Computed values

phosphonium bromide (PH4Br) (space group P4/nmm, No. 129) by r²SCAN+D3(BJ) → wavenumber of the lowest-lying optical phonon at the Brillouin zone centre (negative if imaginary) 62.58 cm-1
CGeSn10 (space group P3m1, No. 156) by DFT-r2SCAN → wavenumber of the lowest-lying optical phonon at the Brillouin zone centre (negative if imaginary) 24.84 cm-1
Cl6LiNa2Rh (space group R3, No. 146) by DFT-r2SCAN → wavenumber of the lowest-lying optical phonon at the Brillouin zone centre (negative if imaginary) 67.22 cm-1
Sr2Sn (space group Fm-3m) by WC → wavenumber of the lowest-lying optical phonon at the Brillouin zone centre (negative if imaginary) 107.1 cm-1
CGaSc2Zr (space group P4/mmm, No. 123) by DFT-PBEsol → wavenumber of the lowest-lying optical phonon at the Brillouin zone centre (negative if imaginary) 132.1 cm-1, ρab (phonon-limited, 300 K) 36.29 μΩ cm, phonon-limited resistivity along the c axis at 300 K 23.65 μΩ cm, electron-phonon coupling constant λ 0.243, mean free path of electrons at 300 K 7.043 nm
GeIr3La2 (space group R-3m, No. 166) by vdW-DF2 → wavenumber of the lowest-lying optical phonon at the Brillouin zone centre (negative if imaginary) -45.73 cm-1
BaBSe3 (space group P1) by DFT-PBEsol → wavenumber of the lowest-lying optical phonon at the Brillouin zone centre (negative if imaginary) 43.72 cm-1, relative permittivity εr (electronic contribution, averaged over directions) 6.093, mean long-wavelength refractive index 2.468
rutile VO2 (space group P42/mnm), at 5 GPa by DFT-r2SCAN → wavenumber of the lowest-lying optical phonon at the Brillouin zone centre (negative if imaginary) -277.5 cm-1
AgPd2W (space group P4/mmm, No. 123), -0.75% (001) biaxial strain by MACE-MPA-0 (machine-learned potential) → wavenumber of the lowest-lying optical phonon at the Brillouin zone centre (negative if imaginary) 77.66 cm-1
Rb2ScSe4Y (space group P2/m, No. 10), under uniaxial strain of -1.2% in the [001] direction by DFT-PBEsol → wavenumber of the lowest-lying optical phonon at the Brillouin zone centre (negative if imaginary) 58.68 cm-1, relative permittivity εr (electronic contribution, averaged over directions) 6.174, mean long-wavelength refractive index 2.485
MoS2Se2V (space group P3m1, No. 156) by HSE06+D3(BJ) → wavenumber of the lowest-lying optical phonon at the Brillouin zone centre (negative if imaginary) 38.15 cm-1
MgN4Th2Zn (space group Pmm2, No. 25) by DFT-HSE06 → wavenumber of the lowest-lying optical phonon at the Brillouin zone centre (negative if imaginary) 70.03 cm-1
Cd3Se3TeZn (space group P3m1, No. 156) by Stillinger-Weber (force field) → wavenumber of the lowest-lying optical phonon at the Brillouin zone centre (negative if imaginary) 46.45 cm-1
CeO4Sn (space group P4/mmm, No. 123), -1.5% (001) biaxial strain by SevenNet-l3i5 (machine-learned potential) → wavenumber of the lowest-lying optical phonon at the Brillouin zone centre (negative if imaginary) -182.4 cm-1
CGeSi2 (space group Fmm2, No. 42) by DFT (LDA) → wavenumber of the lowest-lying optical phonon at the Brillouin zone centre (negative if imaginary) 156.3 cm-1
AlIn2P2Se2 (space group C2/m, No. 12) by DFT-PBEsol → wavenumber of the lowest-lying optical phonon at the Brillouin zone centre (negative if imaginary) -29.87 cm-1